Calculated properties

WC run on (11-20)-oriented Sc4Ru2PdGa surface (space group R-3m), 11.4-Å-thick slab (remark: doubtful: it includes the strain energy of another functional's geometry) finished: surface formation energy = 1.72 J/m2
PBEsol run on AgAl6 (space group R-3m), (11-20) surface, 4.3 Å film finished: work function φ = 4.28 eV
WC run on (10-10)-oriented ordered Ba0.5Sr0.5 surface (space group P-3m1), 7.4-Å-thick slab (remark: doubtful: it includes the strain energy of another functional's geometry) finished: surface formation energy = 0.36 J/m2
HSE06+D3(BJ) run on TaMo4S10 (space group Cm), neutral vacant S site (site 7 of 10), 30-atom host supercell finished: near-Fermi-level density of states (DOS, window half-width ≈ 0.4 eV) = 0.103 states/eV per atom
PBEsol run on (101)-oriented La3Ti2N6 surface (space group I4/mmm), 7.7-Å-thick slab finished: surface formation energy = 1.24 J/m2
PBEsol+DMFT run on Mn3Pd4Zn (space group I4/mmm), Ga replacing Zn, 1/4 substitution finished: highest long-lived on-site d-electron moment in the paramagnetic (PM) phase = 4.008 μB, largest equal-time local magnetic moment of any d shell = 4.088 μB
r2SCAN run on CuMoO4-III, Ru replacing Cu, 1/4 substitution (remark: not the ground state) finished: near-Fermi-level density of states (DOS, window half-width ≈ 0.4 eV) = 0.312 states/eV per atom, spin polarization near EF = -93.34 %, total magnetic moment per cell = 3 μB, highest spin magnetic moment among all atomic sites = 1.121 μB
DD-RSH-CAM run on ordered In0.8Ga0.2P0.8As0.2 (space group I-4m2) finished: computed widest gap in the density of states around EF = 1.179 eV, computed ε(lowest unoccupied) − ε(highest occupied) = 1.179 eV